Computed values

- V5GaB2 in I4/mcm, neutral vacant boron site (Va(B)), 32-atom simulation cell: DFT-PBEsol density of states within about 0.4 eV of the Fermi energy 0.728 states/eV per atom
- HfPt3Se5Te3 in P3m1: DFT-r2SCAN density of states within about 0.4 eV of the Fermi energy 0.280 states/eV per atom
- Mg3YPd4 in P4/mmm: DFT-HSE06 density of states within about 0.4 eV of the Fermi energy 0.302 states/eV per atom
- Ti3Se in Pm-3n: DFT (LDA) density of states within about 0.4 eV of the Fermi energy 1.346 states/eV per atom
- 2H-Ag, substitutional lithium (Li(Ag)), doped with 6.25% lithium: DFT-r2SCAN density of states within about 0.4 eV of the Fermi energy 0.276 states/eV per atom
- W4Pt4AgAu3 in I4mm: DFT-PBEsol density of states within about 0.4 eV of the Fermi energy 0.422 states/eV per atom, E_mix (ref. WPtAg and WPtAu, both P4/nmm) -8.691 meV per atom
- W2Mo4C5Si in P3m1, V substituting for W (6-fold site), 16.7% V: DFT-HSE06 density of states within about 0.4 eV of the Fermi energy 0.258 states/eV per atom
- Mo2Re2S5Te3 in Pm, arsenic-on-sulfur substitution (As(S)) (site 4 of 5), substituted fraction x = 1/10: rVV10 density of states within about 0.4 eV of the Fermi energy 0.438 states/eV per atom
- LaIrGe2Si in I4mm, neutral germanium-on-silicon antisite (Ge(Si)), 25-atom simulation cell: DFT-HSE06 density of states within about 0.4 eV of the Fermi energy 0.256 states/eV per atom
- Sr7In3O2 in P2/m: HISS density of states within about 0.4 eV of the Fermi energy 0.310 states/eV per atom
- Pd3Cu7 in P-1: HISS density of states within about 0.4 eV of the Fermi energy 0.201 states/eV per atom
- BaCuSn in P4/nmm, lanthanum-on-barium substitution (La(Ba)), substituted fraction x = 1/8: DFT-r2SCAN density of states within about 0.4 eV of the Fermi energy 0.552 states/eV per atom
- CrCo2Zn2 in I4/mmm: DFT-PBEsol density of states within about 0.4 eV of the Fermi energy 0.739 states/eV per atom
- TaSn2S4Se2, chlorine-on-sulfur substitution (Cl(S)) (next to 3 Sn) in a sheet, substituted fraction x = 1/12: DFT-PBEsol density of states within about 0.4 eV of the Fermi energy 0.325 states/eV per atom
- SrCuIn3 in I4mm, zinc-on-copper substitution (Zn(Cu)), substituted fraction x = 1/5: DFT-HSE06 density of states within about 0.4 eV of the Fermi energy 0.335 states/eV per atom
- TaSn4Se10 in P-3m1, neutral vacant tin site (Va(Sn)) (site 2 of 2), 45-atom simulation cell: HSE06+D3(BJ) (remark: doubtful: the cells may differ in a second way, such as a distortion that only some of them made, so their differences needn't come from the stated change) density of states within about 0.4 eV of the Fermi energy 0.090 states/eV per atom
- BaCa2Mg9 in R-3m: DFT-r2SCAN density of states within about 0.4 eV of the Fermi energy 0.585 states/eV per atom
- TiIr2Ga in P4/mmm, scandium-on-titanium substitution (Sc(Ti)), substituted fraction x = 1/8: DFT-PBEsol density of states within about 0.4 eV of the Fermi energy 0.430 states/eV per atom
- BaPd2Ge in P6_3/mmc, neutral palladium-on-germanium antisite (Pd(Ge)), 32-atom simulation cell: DFT-PBEsol density of states within about 0.4 eV of the Fermi energy 0.530 states/eV per atom
- TaRh7 in Fm-3m, iron-on-rhodium substitution (Fe(Rh)) (next to 12 Rh), substituted fraction x = 1/28: DFT-HSE06 (remark: doubtful: the cells may be in different spin or electronic states, so their differences needn't come from the stated change) density of states within about 0.4 eV of the Fermi energy 0.600 states/eV per atom
- Y3Zn2Al3 in Cmcm, neutral native yttrium interstitial (Y(i)), 48-atom simulation cell: optB86b-vdW density of states within about 0.4 eV of the Fermi energy 0.664 states/eV per atom
- Pd6InSb in P4/mmm, neutral indium-on-antimony antisite (In(Sb)), 32-atom simulation cell: SCAN+rVV10 density of states within about 0.4 eV of the Fermi energy 0.572 states/eV per atom
- Mg9LaSc2 in C2/m, neutral Mg vacancy (10-fold site), 36-atom cell: BEEF-vdW density of states within about 0.4 eV of the Fermi energy 0.967 states/eV per atom
- Au5Ag in P4/mmm: HSE03 density of states within about 0.4 eV of the Fermi energy 0.252 states/eV per atom